r2SCAN run on AlSrSiH(11-20) slab (space group #156) finished: surface energy = 1.00 J m-2